{"compound": "Al1 Ni1", "space_group": "Pm-3m, no. 221", "system": "free-standing (110) slab, 3.04 nm thick,, 15 atomic planes, ordered array of 8.6 N adatoms per nm² on the upper surface, at 300 K, current flow in the [1-10] direction", "method": "PBEsol on rescaled r²SCAN geometries", "remark": "not checked against measurements", "G_ball/W (ΔE_F = -0.2 eV) [G₀/nm]": 24.1, "G_ball/W (ΔE_F = -0.1 eV) [G₀/nm]": 24.3, "G_ball/W (ΔE_F = +0.1 eV) [G₀/nm]": 24.7, "G_ball/W (ΔE_F = +0.2 eV) [G₀/nm]": 24.6}
{"compound": "CoAl", "space_group": "Pm-3m", "system": "free-standing 1.87 nm thick (111) film, 23 atomic layers, both faces Al-terminated, 300 K, current along [1-21]", "method": "RPBE on rescaled PBEsol geometries", "remark": "not checked against measurements", "G_ball/W (ΔE_F = -0.2 eV) [G₀/nm]": 11.5, "G_ball/W (ΔE_F = -0.1 eV) [G₀/nm]": 11.3, "G_ball/W (ΔE_F = +0.1 eV) [G₀/nm]": 11.1, "G_ball/W (ΔE_F = +0.2 eV) [G₀/nm]": 10.5}
{"compound": "RuAl", "space_group": "Pm-3m", "system": "free-standing 1.9 nm thick (110) film, 9 atomic layers, with 7.9 H atoms/nm² adsorbed in an ordered layer on the top face, 300 K, current along [1-10]", "method": "PBEsol on rescaled r²SCAN geometries", "remark": "not checked against measurements; a slightly lower magnetic state may exist", "ballistic conductance per unit width [G₀/nm]": 20.5, "G_ballistic/A [×10¹⁵ S/m²]": 0.838, "ratio of ballistic conductance per cross-sectional area to that of the bulk": 0.612, "conductivity normalised by its bulk value at the same constant τ": 0.499}
{"compound": "Cu", "space_group": "Fm-3m, no. 225", "system": "free-standing (100) slab, 1.79 nm thick,, 10 ML, T = 300 K, I ∥ [011]", "method": "PBEsol on rescaled r²SCAN geometries", "remark": "not checked against measurements", "ballistic conductance per unit width [G₀/nm]": 27.0, "G_ballistic/A [×10¹⁵ S/m²]": 1.18, "ratio of ballistic conductance per cross-sectional area to that of the bulk": 0.994, "conductivity normalised by its bulk value at the same constant τ": 0.939}